Sr3YInO6 (space group R-3c) by r²SCAN => ρ_calc 5.60 g/cm³, cohesive energy E_c 5.55 eV/atom
Pt2TiSn (space group Fm-3m) by r2SCAN+rVV10 => ρ_calc 13.86 g/cm³, formation energy with respect to competing phases 214 meV per atom, cohesive energy E_c 5.82 eV/atom, DOS at the Fermi level 0.64 per eV per atom
tetragonal GdNpO4 (gadolinium neptunium oxide) (space group P4/mmm, No. 123) by r²SCAN => ρ_calc 9.88 g/cm³, formation energy with respect to competing phases 2 meV per atom, cohesive energy E_c 6.85 eV/atom
ScZr2W6 (space group P-3m1) by GGA-PBE => ρ_calc 13.16 g/cm³, formation energy with respect to competing phases 16 meV per atom, cohesive energy E_c 7.51 eV/atom, DOS at the Fermi level 0.74 per eV per atom
rhombohedral TlYTe2 (thallium yttrium telluride) (space group R-3m, No. 166) by r2SCAN+rVV10 => ρ_calc 6.65 g/cm³, formation energy with respect to competing phases -54 meV per atom, cohesive energy E_c 4.15 eV/atom [observed: density = 6.49 g/cm³ (α-NaFeO2 type, X-ray density)]
CsCl-type LaCd by GGA-PBE => ρ_calc 6.82 g/cm³, cohesive energy E_c 2.82 eV/atom, DOS at the Fermi level 1.40 per eV per atom
SmCu2Si2 (space group I4/mmm) by GGA-PBEsol => ρ_calc 7.08 g/cm³, DOS at the Fermi level 0.25 per eV per atom
PbCuBr3 (space group Cmcm) by r2SCAN+rVV10 => ρ_calc 6.26 g/cm³, formation energy with respect to competing phases 46 meV per atom, cohesive energy E_c 3.06 eV/atom
NaCl-type ErP by r²SCAN => ρ_calc 7.48 g/cm³, DOS at the Fermi level 0.08 per eV per atom [observed: density = 7.472 g/cm³ (X-ray)]
rhombohedral NaScSe2 (sodium scandium selenide) (space group R-3m, No. 166) by r2SCAN+rVV10 => ρ_calc 4.16 g/cm³, formation energy with respect to competing phases -144 meV per atom, cohesive energy E_c 4.53 eV/atom
glaserite-type K3ScV2O8 by r²SCAN => ρ_calc 3.06 g/cm³, formation energy with respect to competing phases -36 meV per atom, cohesive energy E_c 5.55 eV/atom
orthorhombic LiAl3B2O8 (space group Pmc21, No. 26) by r²SCAN => ρ_calc 3.48 g/cm³, cohesive energy E_c 6.34 eV/atom
tetragonal CsNdTi2O6 (cesium neodymium titanium oxide) (space group P4/mmm, No. 123) by r²SCAN => ρ_calc 4.88 g/cm³, formation energy with respect to competing phases 38 meV per atom
tetragonal ThNH (space group P42/mmc, No. 131) by r2SCAN+rVV10 => ρ_calc 9.40 g/cm³, formation energy with respect to competing phases 55 meV per atom, cohesive energy E_c 5.93 eV/atom
tetragonal NiRhP (nickel rhodium phosphide) (space group P4/nmm, No. 129) by r2SCAN+rVV10 => ρ_calc 9.07 g/cm³, formation energy with respect to competing phases -50 meV per atom, cohesive energy E_c 5.48 eV/atom, DOS at the Fermi level 0.11 per eV per atom
orthorhombic TlOBr (space group Pmmn, No. 59) by r2SCAN+rVV10 => ρ_calc 7.27 g/cm³, formation energy with respect to competing phases -5 meV per atom, cohesive energy E_c 2.96 eV/atom